clean Mo(110), surface Mo atom (bonded to 10 Mo, and to N of the adsorbate; 0.2 Å above the adsorbate-free surface's top heavy atom; one of 2 alike) beside intact adsorbed Hf(NMe2)4, adsorbed at a surface density of 0.89 × 10¹⁴ per cm² | PBEsol ΔSCF on r2SCAN+rVV10 geometries (remark: its lab check passed, but had no case like this) | Mo 3d5/2 XPS peak position on a Fermi-referenced binding-energy scale calibrated with one measured line 227.81 eV | EB(Mo 3d5/2) − EB(substrate Mo 3d5/2) -0.09 eV